According to harmonic transition-state theory on rev-vdW-DF2, Rh(CH2CHCH2)(CO)2* → Rh(CO)2* + CH2CHCH2* on Rh(111) precovered with 7.9 O atoms/nm² (simulation cell of 1.01 nm² in the surface plane) (remark: this method missed its lab check on clean surfaces' barriers; the layer rearranges into a higher form than its reference, and a lower one may exist; the search may have missed a lower arrangement of the layer; DFT didn't follow the whole path; may be too fast, as any rise to the separated fragments isn't counted) has a 200 °C forward rate constant, log10(k/s⁻¹) of -6.7, a 300 °C forward rate constant, log10(k/s⁻¹) of -3.4, a 400 °C forward rate constant, log10(k/s⁻¹) of -1.1 and a log10 of the probability of reaction per impinging gas molecule at 300 °C, provided the layer does not block it of -5.0.
According to harmonic transition-state theory on RPBE//rev-vdW-DF2, *HCOOH → *COOH + *H on N(CH3)2*-precovered Mo(110), 2.7 N(CH3)2* nm⁻² (simulation cell of 1.12 nm² in the surface plane) has a 200 °C forward rate constant, log10(k/s⁻¹) of 12.3, a 300 °C forward rate constant, log10(k/s⁻¹) of 12.5, a 400 °C forward rate constant, log10(k/s⁻¹) of 12.7 and a log10 of the backward rate constant in site⁻¹ s⁻¹ at 300 °C and unit coverages of 3.4.
At the harmonic transition-state theory on optB88-vdW//rev-vdW-DF2 level, the Ru(acac)2(CO)2* → Ru(CH3C(O)CHC(CH2)O)(acac)(CO)2* + H* step on ruthenium (10-15) bearing 10.6 adsorbed B atoms per nm² (1.69 nm² cell, acac: acetylacetonate) (remark: the same calculation in rev-vdW-DF2 missed its lab check on clean surfaces' barriers; the surface itself rearranges; the search may have missed a lower arrangement of the layer; may be too fast, as any rise to the separated fragments isn't counted) shows a 200 °C forward rate constant, log10(k/s⁻¹) of 8.7, a 300 °C forward rate constant, log10(k/s⁻¹) of 9.4 and a 400 °C forward rate constant, log10(k/s⁻¹) of 10.0.
According to harmonic transition-state theory on RPBE//rev-vdW-DF2, the reaction Hf(NH3)Cp2* → HfCp2* + NH3* on Hf/N-terminated HfN(100) (remark: the saddle has no imaginary mode on a rigid slab) has a 200 °C forward rate constant, log10(k/s⁻¹) of 9.9, a 300 °C forward rate constant, log10(k/s⁻¹) of 10.4, a 400 °C forward rate constant, log10(k/s⁻¹) of 10.8 and a log10 of the backward rate constant in site⁻¹ s⁻¹ at 300 °C and unit coverages of 2.4.
According to harmonic transition-state theory on optB88-vdW//rev-vdW-DF2, the reaction Al(Cp)* → Al* + (Cp)* on Al-terminated D023-ZrAl3(110) (remark: the same calculation in rev-vdW-DF2 missed its lab check on barriers) has a 200 °C forward rate constant, log10(k/s⁻¹) of 6.6, a 300 °C forward rate constant, log10(k/s⁻¹) of 7.6, a 400 °C forward rate constant, log10(k/s⁻¹) of 8.4, a log10 of the backward rate constant in site⁻¹ s⁻¹ at 300 °C and unit coverages of 6.8 and a log10 of the reaction probability per gas-surface collision at 300 °C of 0.0.
At the harmonic transition-state theory on rev-vdW-DF2 level, the reaction TiCp2* + H* → Ti(Cp)* + CpH* on Si/Ti-terminated C54-TiSi2(131) (axes a < b < c) (remark: this method missed its lab check on barriers; an adsorbate's ring lies on the surface, and has nearly left its metal; only an estimate, as no saddle converged) shows a log10 k_fwd (s⁻¹ per site, unit coverages) at 200 °C of -8.0, a log10 k_fwd (s⁻¹ per site, unit coverages) at 300 °C of -4.2 and a log10 k_fwd (s⁻¹ per site, unit coverages) at 400 °C of -1.5.
At the harmonic transition-state theory on RPBE//rev-vdW-DF2 level, the reaction CH2CCH* → CH2CC* + H* on Al/Cu-terminated θ-CuAl2(101) shows a 200 °C forward rate constant, log10(k/s⁻¹) of -2.7, a 300 °C forward rate constant, log10(k/s⁻¹) of 0.1, a 400 °C forward rate constant, log10(k/s⁻¹) of 2.2 and a log10 of the backward rate constant in site⁻¹ s⁻¹ at 300 °C and unit coverages of 4.2.
According to harmonic transition-state theory on optB88-vdW//rev-vdW-DF2, OCFO* → CFO* + O* on Ir(100) (remark: the same calculation in rev-vdW-DF2 missed its lab check on barriers) has a 200 °C forward rate constant, log10(k/s⁻¹) of 5.1, a 300 °C forward rate constant, log10(k/s⁻¹) of 6.3, a 400 °C forward rate constant, log10(k/s⁻¹) of 7.2 and a log10 of the backward rate constant in site⁻¹ s⁻¹ at 300 °C and unit coverages of 6.2.
At the harmonic transition-state theory on optB88-vdW//rev-vdW-DF2 level, the reaction Al(C2H5)(Cp)* → Al(Cp)* + C2H5* on Al/Ru-terminated RuAl(110) (remark: the same calculation in rev-vdW-DF2 missed its lab check on barriers; an adsorbate's ring lies on the surface, and has nearly left its metal) shows a 200 °C forward rate constant, log10(k/s⁻¹) of 6.6, a 300 °C forward rate constant, log10(k/s⁻¹) of 7.5, a 400 °C forward rate constant, log10(k/s⁻¹) of 8.1 and a log10 of the backward rate constant in site⁻¹ s⁻¹ at 300 °C and unit coverages of 11.2.
At the harmonic transition-state theory on rev-vdW-DF2 level, the reaction Al(acac)(CH3)2* → Al(CH3)2* + acac* on Pt(111) (acac: acetylacetonate) (remark: this method missed its lab check on barriers; a bond is so stretched that an adsorbate may be little more than its pieces; a reactant or product has no intact minimum; further bonds break past the saddle) shows a 200 °C forward rate constant, log10(k/s⁻¹) of 6.9, a 300 °C forward rate constant, log10(k/s⁻¹) of 8.2 and a 400 °C forward rate constant, log10(k/s⁻¹) of 9.2.
According to harmonic transition-state theory on rev-vdW-DF2, Si2H6* ⟶ SiH3SiH2* + H* on a 8.9 nm⁻² Cl-precovered, Si-terminated IrSi(011) surface (b < a < c) (simulation cell of 1.57 nm² in the surface plane) (remark: this method missed its lab check on clean surfaces' barriers) has a 200 °C forward rate constant, log10(k/s⁻¹) of 3.2, a 300 °C forward rate constant, log10(k/s⁻¹) of 4.3, a 400 °C forward rate constant, log10(k/s⁻¹) of 5.1, a log10 of the backward rate constant in site⁻¹ s⁻¹ at 300 °C and unit coverages of -6.8 and a log10 of the probability of reaction per impinging gas molecule at 300 °C, provided the layer does not block it of -8.1.
According to harmonic transition-state theory on optB88-vdW//rev-vdW-DF2, SiH3CH2CHCH2(ads) → CH2CHCH2(ads) + SiH3(ads) on mixed-terminated (Co/Si) CoSi2(110) (remark: the same calculation in rev-vdW-DF2 missed its lab check on barriers; the path may rise further; it probably has a faster way to split; only an estimate, as no saddle converged) has a 200 °C forward rate constant, log10(k/s⁻¹) of -0.4, a 300 °C forward rate constant, log10(k/s⁻¹) of 1.7, a 400 °C forward rate constant, log10(k/s⁻¹) of 3.3, a log10 of the backward rate constant in site⁻¹ s⁻¹ at 300 °C and unit coverages of -0.4 and a log10 of the reaction probability per gas-surface collision at 300 °C of -4.0.